Calculated properties

## cubic Nb₃Sn
r²SCAN results
mass density: 8.85 g/cm3
energy relative to the most stable decomposition products: -69 meV/atom
cohesive energy per atom: 5.87 eV per atom
total density of states (TDOS) at EF: 1.38 per eV per atom
experiment: density = 8.95 g/cm³ (Cr3Si type)

## Th₈S₇ (Fm-3m)
PBE results
mass density: 9.37 g/cm3
energy relative to the most stable decomposition products: 53 meV/atom
cohesive energy per atom: 6.46 eV per atom
total density of states (TDOS) at EF: 0.82 per eV per atom

## WNiP (Pnma)
r²SCAN results
mass density: 12.42 g/cm3
energy relative to the most stable decomposition products: 90 meV/atom
cohesive energy per atom: 5.65 eV per atom
total density of states (TDOS) at EF: 0.81 per eV per atom

## Mg₂Zr₃Zn₄ (I4/mmm)
PBE results
mass density: 5.72 g/cm3
energy relative to the most stable decomposition products: 23 meV/atom
cohesive energy per atom: 3.10 eV per atom
total density of states (TDOS) at EF: 0.44 per eV per atom

## Na₂BeF₄ (Fd-3m)
r²SCAN results
mass density: 2.89 g/cm3
energy relative to the most stable decomposition products: 63 meV/atom
cohesive energy per atom: 4.54 eV per atom
experiment: Na2BeF4 (γ (orthorhombic), Pnma): density = 2.48 g/cm³

## ThOsIrAsP (P4/nmm)
LDA results
mass density: 14.10 g/cm3
total density of states (TDOS) at EF: 0.52 per eV per atom

## CsInZr2O6 (Immm)
r2SCAN+rVV10 results
mass density: 5.04 g/cm3
energy relative to the most stable decomposition products: 56 meV/atom
cohesive energy per atom: 6.20 eV per atom

## Cd₃S₂F₂ (P4₂/nmc)
r2SCAN+rVV10 results
mass density: 5.24 g/cm3
energy relative to the most stable decomposition products: 33 meV/atom
cohesive energy per atom: 3.20 eV per atom